Calculated properties

r2SCAN run on Al₂O₃ [R3m, #160], Ge incorporated on the Al sublattice (5-fold site), 1 out of 14 finished: highest spin magnetic moment among all atomic sites = 0.294 Bohr magnetons
PBE run on MnZnF4 [Cmmm], neutral Mn vacancy, 24-atom cell (remark: doubtful) finished: highest spin magnetic moment among all atomic sites = 4.533 Bohr magnetons